First-principles data

* uranium tetrafluoride oxide [R3m], substitutional sulfur impurity at the fluorine site (site 3 of 3), 1 in 24: PBEsol total spin moment per cell 1 μ_B, max. atomic spin moment ms 0.632 μ_B
* D022 niobium trialuminide [I4/mmm], substitutional mercury impurity at the aluminum site (site 2 of 2), 1 in 27: PET-OMat-S (machine-learned potential) substitution energy 1.24 eV
* MgCdSe2 [I-42d]: r2SCAN+D3(BJ)+SOC volume per atom 27.0 Å3/atom
* Zr4C3P (11-20) [R-3m], 6.7 Å film: HSE06 D(E) averaged from about 0.2 eV below to about 0.2 eV above EF 0.334 states/eV per atom
* BaCuBi (110) [I4_1md], 10.0 Å film: HISS theoretical electronic band gap 0.90 eV
* LaRuFeP2 (100) [I-4m2], 5.9 Å film: r²SCAN E_surf 1.80 J m-2
* Cd2Hg2SeTe2S [Cm]: HSE06 theoretical electronic band gap 0.17 eV
* V3WAl2C2 [P3m1], substitutional niobium impurity at the vanadium site (site 3 of 3), 1 in 12: r2SCAN+rVV10 D(E) averaged from about 0.4 eV below to about 0.4 eV above EF 0.540 states/eV per atom
* Y5InAl4 [P4/mmm]: r²SCAN D(E) averaged from about 0.4 eV below to about 0.4 eV above EF 0.415 states/eV per atom
* Al3Sb2As [Cmcm]: HSE06 theoretical electronic band gap 0.00 eV
* Lu4Sc2IrO12 [P1]: PBEsol (remark: doubtful: the gap is so narrow that the bands may be inverted) hole eff. mass (directional harmonic avg.) 2.583 m0
* Pd8In (110) [I4/mmm], 11.8 Å film: BEEF-vdW (remark: doubtful: it includes the strain energy of another functional's geometry) E_surf 1.42 J m-2